Calculated properties

According to DFT-r2SCAN, an isolated Ir atom dissolved in bond-switching-generated amorphous SiO2 of standard density (charge state +2, averaged over the lowest-energy site in each cell) (remark: this method missed its lab check; the glass is a bond-switching model) has a minimum interatomic distance to Ir of 2.06 angstrom. According to DFT-PBEsol, substitutional Ir on the Ta site at the 1/2⟨111⟩ screw dislocation in elemental tantalum (Ta) (Im-3m) (b = 1/2⟨111⟩, line direction ⟨111⟩, defect spacing of 8.5 Å along the line) has a shortest interatomic distance to Ir in the bulk crystal of 2.80 angstrom and a Löwdin charge of Ir in the bulk of 0.33 e. At the DFT-r2SCAN level, amorphous Si2N2O with one added Ir atom (charge state +2, averaged over the lowest-energy site in each cell) (remark: this method missed its lab check; a learned potential made the glass; the guest binds to a flaw of the glass in some cells) shows a minimum interatomic distance to Ir of 1.98 angstrom. According to DFT-r2SCAN, amorphous HfAl2O5 with one added Ir atom (charge state 0, averaged over the lowest-energy site in each cell) (remark: this method missed its lab check; a learned potential made the glass) has a minimum interatomic distance to Ir of 1.98 angstrom. According to DFT-r2SCAN, an extra Ir atom in amorphous LaAlO3 (charge -1, mean over cells' lowest sites) (remark: this method missed its lab check; a learned potential made the glass) has a minimum interatomic distance to Ir of 2.03 angstrom. At the RPBE level, Ir at an Co lattice site, (0001)⟨11-20⟩ edge dislocation, in cobalt metal (Co) (P63/mmc) (b = 1/3⟨11-20⟩, ξ ∥ ⟨1-100⟩, gliding on (0001), periodic images of the defect 8.7 Å apart along the line) shows a shortest bond length of Ir at the dislocation core of 2.54 angstrom, a Löwdin Q(Ir), core site of -0.17 e, a Hirshfeld moment on the Ir atom at the dislocation core of 0.51 μ_B, a distance of the lowest-energy site from the dislocation core centre of 5.4 angstrom and a percentage excess in Voronoi volume at its preferred site in the pristine core of 4.3 %.